First-principles data

| compound | theory | remark | result |
|---|---|---|---|
| P213 CoSi(110) on F-43m TiPtSn(110) | r²SCAN+rVV10 | - | minimum distance across the interface d_min 2.38 Å; interface dipole 0.98 eV |
| I-42d ZnSnAs2(101) on I41/amd ScVO4(100) | r²SCAN+rVV10 | - | ideal work of separation (W_sep) 0.44 J/m^2; minimum distance across the interface d_min 2.09 Å; interface dipole 0.02 eV |
| InGaAs₂(001) [zincblende (100)]/GaAs(100) heterojunction, coincidence cell 2 | HSE | not checked against measurements | VBO (film − the substrate) 0.08 eV; CBO (film − the substrate) -0.67 eV |
| crystalline TaN deposited on amorphous HfSiO₄ | r²SCAN | a learned potential made the glass; this method failed its lab check | effective workfunction Φ_eff 4.915 eV |